PBEsol gives trigonal RbCdInBr6 [P312, No. 149] (remark: doubtful) a hole effective mass m_h* harmonically averaged over directions of 3.707 m_e.
AM05 gives Ba2Y2O5 [C2/m] a hole effective mass m_h* harmonically averaged over directions of 1.342 m_e.
SCAN gives hexagonal AgAuAl2O4 [P-6m2, No. 187] a hole effective mass m_h* harmonically averaged over directions of 0.400 m_e.
SCAN gives orthorhombic MgCd3SeTe3 [Pmm2, No. 25] a hole effective mass m_h* harmonically averaged over directions of 0.262 m_e.
AM05 predicts that monoclinic Cd2MgZnS2Se2 [Pm, No. 6] has a hole effective mass m_h* harmonically averaged over directions of 0.326 m_e.
r2SCAN gives GaAlB2N4 [Cm] a hole effective mass m_h* harmonically averaged over directions of 0.637 m_e.
r2SCAN predicts that triclinic La2Y3LiS8 [P1, No. 1] (remark: doubtful) has a hole effective mass m_h* harmonically averaged over directions of 0.673 m_e.
PBEsol predicts that cubic Cs2NaIrCl6 [Fm-3m, No. 225] has a hole effective mass m_h* harmonically averaged over directions of 2.563 m_e, a Voigt–Reuss–Hill shear modulus of 12.78 GPa, an E_Hill of 32.47 GPa, a stiffness matrix element C11 of 43.61 GPa, a stiffness matrix element C12 of 13.57 GPa and a stiffness matrix element C44 of 11.47 GPa.